In experiments on the (110) surface of AlSb (F-43m), the electron affinity is 3.65 eV (single crystal, (110) face, photoelectric threshold minus gap). Calculations on the (110) AlSb surface (8.7 Å film) with vdW-DF-C09 yield an electron affinity of 3.99 eV.
With GGA-PBE, we obtain for the (100) TeSe surface (C2) (11.1 Å film) an electron affinity of 5.00 eV.
Calculations on the (110) TiSnSe4 surface (Imma) (10.4 Å film) with GGA-PBEsol yield an electron affinity of 5.27 eV.
With HSEsol, we obtain for the (110) fluorite-type BaCl2 surface (10.3 Å film) an electron affinity of 1.25 eV.
Calculations on the (11-20) InAlO3 surface (R3c) (7.7 Å film) with DFT-LDA yield an electron affinity of 5.02 eV.
With r²SCAN, we obtain for the (11-20) In2AlAsSb2 surface (P3m1) (6.7 Å film) an electron affinity of 4.49 eV.
With GGA-PBEsol, we obtain for the (100) LaSi2NbO8 surface (I-4m2) (10.3 Å film) an electron affinity of 4.46 eV.
Calculations on the (11-20) surface of LiGaSe2 (R3m) (6.1 Å film) with GGA-PBE yield an electron affinity of 4.37 eV.
With DFT-LDA, we obtain for the (101) Bi2O2Se surface (I4/mmm) (11.1 Å film) an electron affinity of 3.52 eV.
Calculations on the (010) surface of Zn2NCl (Pna21) (7.3 Å film) with GGA-PBEsol yield an electron affinity of 4.03 eV.
As measured, ZnO (phase not stated) has an electron affinity of 4.1 eV (from conduction band level relative to vacuum). Calculations on the (110) B1 ZnO surface (13.8 Å film) with BLYP yield an electron affinity of 4.97 eV.
Calculations on a sheet of WMo2S6 (Cm) (2 layers) with r²SCAN (remark: doubtful) yield an electron affinity of 4.34 eV.
As measured, the (110) surface of InSb (F-43m) has an electron affinity of 4.59 eV (single crystal, (110) face, photoelectric threshold minus gap). Calculations on the (110) InSb surface (6.9 Å film) with r²SCAN yield an electron affinity of 4.35 eV.
Calculations on the (100) orthorhombic ZnGeN2 surface (8.3 Å film) with GGA-PBEsol yield an electron affinity of 4.49 eV.
Calculations on the (010) ordered In0.5Al0.5N surface (Pmc2_1) (5.8 Å film) with GGA-PBE yield an electron affinity of 3.95 eV.
Calculations on the (11-20) surface of Ga2AlP2Sb (P3m1) (8.1 Å film) with GGA-PBE yield an electron affinity of 4.06 eV.
Calculations on the (11-20) ScZnInO4 surface (R3m) (6.8 Å film) with GGA-PBE yield an electron affinity of 3.28 eV.
With GGA-PBEsol, we obtain for the (001) surface of orthorhombic NaTaO3 (Pnma) (10.9 Å film) an electron affinity of 3.43 eV.
Calculations on the (11-20) InGaAlP3 surface (P3m1) (5.9 Å film) with GGA-PBEsol yield an electron affinity of 4.96 eV.
With GGA-PBE, we obtain for the (11-20) AgAlS2 surface (P3m1) (5.2 Å film) an electron affinity of 4.66 eV.
Calculations on a sheet of PbSnO2 (P4mm) (1 layer) with rev-vdW-DF2 (remark: doubtful) yield an electron affinity of 3.40 eV.
Calculations on the (010) GeSi2 surface (Imma) (11.7 Å film, hydrogen-capped) with HSE06@PBE yield an electron affinity of 3.32 eV.
Calculations on the (11-20) InGaS3 surface (R3c) (6.4 Å film) with GGA-PBEsol yield an electron affinity of 5.08 eV.
With PBE+D4, we obtain for a sheet of AlGaCl6 (C2) (1 layer) an electron affinity of 4.08 eV.
Calculations on the (100) surface of Pb2SSe (Pmn21) (6.4 Å film) with GGA-PBEsol yield an electron affinity of 3.98 eV.
Calculations on the (11-20) B2NP surface (R3m) (5.8 Å film) with GGA-PBE yield an electron affinity of 4.20 eV.
Measurements on SiO2 (amorphous) find an electron affinity of 0.9 eV (300 K, approximate). With PBE0@PBE, we obtain for the (100) surface of stishovite (SiO2) (P42/mnm) (16.9 Å film) an electron affinity of 3.04 eV.
With rev-vdW-DF2, we obtain for the (11-20) ordered Si0.5Ge0.5 surface (P3m1) (4.0 Å film, hydrogen-capped) an electron affinity of 3.00 eV.
With r²SCAN, we obtain for the (001) MnMoO4 surface (P2/c) (4.7 Å film) (remark: not the ground state) an electron affinity of 5.01 eV.
Calculations on a sheet of InGaSe2 with GGA-PBEsol (remark: doubtful) yield an electron affinity of 4.21 eV.
Calculations on the (11-20) wurtzite HgS surface (P6_3mc) (8.3 Å film) with GGA-PBEsol yield an electron affinity of 4.76 eV.
With PBE+D3(BJ), we obtain for a sheet of 3R-MoSe2 (R3m) (4 layers) (remark: doubtful) an electron affinity of 3.95 eV.